RbPb2I5 (space group #140), +1.5% biaxial strain parallel to (110) by DFT (PBEsol) -> calculated direct band gap 1.883 eV
W3MoO12 (space group #75), (100) plane strained biaxially by -3%, remaining dimensions unchanged by PBE0@PBE -> calculated direct band gap 3.082 eV
CaSnO2, sheet, -1.6% equibiaxial in-plane strain by HSE06@PBE -> calculated direct band gap 2.785 eV
alumotantite (aluminum orthotantalate) by HSE06@PBE -> calculated direct band gap 5.325 eV
Na2HfMoO6 (space group #146) by GW (G0W0@PBE) -> calculated direct band gap 3.058 eV
Ge3SiO8 (space group #3), under +1.5% shear between [001] and [010] by HSE06@PBE -> calculated direct band gap 3.866 eV
GaAlB2N4 (space group #156), -4.5% biaxial strain parallel to (0001) by HSE06@PBE -> calculated direct band gap 2.820 eV
Zr4SSe7 (space group #6) by HSE06@PBE -> calculated direct band gap 1.233 eV